Simulation summary

Within GGA-PBE, a (1 1 0)-oriented surface of K3GaP2 (C2/c) (film 7.3 angstroms in thickness) is found to have a mean nearest-neighbour (NN) spacing of 2.696 Å, a slab thickness d between the centres of the outermost atoms of 4.733 Å and a separation of the closest pair of atoms of 2.160 Å.
Within r²SCAN, a (1 1 0)-oriented surface of antifluorite dimagnesium silicide (film 4.5 angstroms in thickness) is found to have a mean nearest-neighbour (NN) spacing of 2.667 Å, a slab thickness d between the centres of the outermost atoms of 2.135 Å and a separation of the closest pair of atoms of 2.667 Å.
Within GGA-PBEsol, LuYB8 (Pmc2_1) is found to have an electronic DOS in a window of about ±0.4 eV centered on the Fermi energy of 0.108 states/eV per atom.
Within SevenNet-0 (machine-learned potential), a (0 0 1)-oriented surface of MnP-type nickel monosilicide (Pnma) (film 5.6 angstroms in thickness) is found to have a surface energy σ of 1.4 J/m^2.
Within GGA-PBE, WC-type tantalum monocarbide is found to have an electronic DOS in a window of about ±0.4 eV centered on the Fermi energy of 0.741 states/eV per atom.
Within r²SCAN, a slab cut parallel to the (0001) plane of Fe3Co2 (approximately 8 Å thick, {111} in cubic notation, with palladium replacing the outermost cobalt) is found to have an electronic DOS in a window of about ±0.2 eV centered on the Fermi energy of 0.675 states/eV per atom, a spin polarization P close to the Fermi level of -55.54 % and a largest single-site spin moment (m_max) of 3.141 μ_B.
A neutral missing Ta atom in a sheet of TaMoS4 (periodic cell with 36 atoms) was studied in GGA-PBEsol, where its work function equals 5.9 eV.
A P substitutional on Se in a sheet of Sn2PtS4Se2 (1 out of 6) was studied in HSE (remark: doubtful), where its calculated largest gap near E_F equals 1.108 eV.